- gaseous MoCl5 in the saturated vapor over solid Mo2Cl10, molecular crystal, space group P21/c, Z = 4 in the primitive cell: r2SCAN+rVV10//rev-vdW-DF2 (remark: the same calculation in rev-vdW-DF2 missed its lab check on differences between like compounds; melting and decomposition are ignored; the crystal's vibrations may need more k-points; the crystal's electronic state is unsure) mole fraction (at the temperature where the vapor pressure is 1 Torr) 1
- gaseous AlC12H26NO3 in the saturated vapor over solid Al2(C11H23NO3)2(Me)2 (C11H23NO3 has SMILES COCCN(CC(C)(C)[O-])CC(C)(C)[O-]), 1 formula unit per primitive cell of the P-1 molecular crystal: PBE0-D4//rev-vdW-DF2 (remark: the same calculation in rev-vdW-DF2 missed its lab check on differences between like compounds; melting and decomposition are ignored; this method overstates metal-organics' vapor pressures, on average over tenfold) mole fraction (at the temperature where the vapor pressure is 1 Torr) 6.1e-05